monoclinic Y2ScAlGa4N8 in C2/m by DFT-r2SCAN (remark: doubtful: it includes the strain energy of another functional's geometry) => mixing enthalpy with respect to R-3m YScGa2N4 and R-3m YAlGa2N4 -2.170 meV per atom
IrNiGe2 in P21/m, (010) surface, 3.6 Å film by DFT-r2SCAN (remark: doubtful: it includes the strain energy of another functional's geometry) => surface formation energy 1.23 J/m^2
AuCu3-type YIn3, (111) surface plane, 8.1 Å thin film by DFT (LDA) (remark: doubtful: it includes the strain energy of another functional's geometry) => surface formation energy 1.01 J/m^2
hexagonal TaSiC2 in P6_3mc by r2SCAN+rVV10 => density of states N(E) averaged over approximately EF ± 0.4 eV 0.321 states/eV per atom